Calculated properties

1. Li2Ni2Si in R-3m: DFT (PBEsol) ρ 4.81 g cm⁻³, E_compound − E_competing phases 52 meV atom⁻¹, DOS at EF 0.37 per eV per atom
2. Sc2In in P6_3/mmc: DFT (r2SCAN) shear modulus G 43 GPa, E 107 GPa
3. NbBr2Cl2 in Immm: derived from AMSET without the carriers' screening of phonons (r²SCAN's bands fitted to HSE06's, with spin-orbit coupling), and from the phonons' Boltzmann equation (r²SCAN+rVV10) dimensionless figure of merit at 900 K, optimized over hole concentration, with the phonon thermal conductivity scaled from 300 K 0.0157
4. Pr4Mg5Ge6 in Cmc2_1: hybrid DFT (HSE06) (remark: 4f levels left out) computed band gap 0.00 eV
5. WRh(100) slab in Pmma: DFT (PBEsol) WF 4.96 eV
6. Zn2SeS in P-4m2: an independent-particle absorption spectrum (r²SCAN, shifted to HSE06's gap) computed absorption onset relative to the band gap 0.04 eV
7. LiSbO3 in R-3: DFT (r2SCAN) magnetic moment 0.00 Bohr magnetons per atom
8. orthorhombic SrPbO3: DFT (r2SCAN) magnetic moment 0.00 Bohr magnetons per atom
9. La3Mg7In4 in Immm: r²SCAN+rVV10 shear modulus G 26 GPa, E 67 GPa
10. Y3GaO6 in Cmc2_1: r²SCAN for the defects, against the other code's G0W0 band edges n-type pinning energy below the G0W0 conduction band minimum 0.91 eV
11. Zr2Mn3Ni in R-3m: DFT (r2SCAN) magnetic moment 1.23 Bohr magnetons per atom
12. Bi3FeO7 in C222_1: DFT (r2SCAN) average volume per atom 13.7 Å³/atom
13. Ti4CN in P2_1/c: DFT (r2SCAN) average volume per atom 12.7 Å³/atom
14. Sc2SbTe in P63/mmc: DFT (r2SCAN) shear modulus G 41 GPa, E 104 GPa
15. Hf4SbN3 in P63/mmc: DFT (r2SCAN) spin polarization P of the electric current (P < 0 for minority spin) 0.00 %, minimum plasma energy ħω_p over all directions 3.31 eV, intraband plasma frequency maximised over crystal directions 4.39 eV, resistivity × mean free path (ρλ) 16.4 10⁻¹⁶ Ω m², minimum ρλ over the transport axes 13.5 10⁻¹⁶ Ω m², resistivity–mean free path product along the least favorable axis 28.6 10⁻¹⁶ Ω m²
16. LuYO3 in P6_3/mmc: hybrid DFT (HSE06) computed minimum direct energy gap 4.81 eV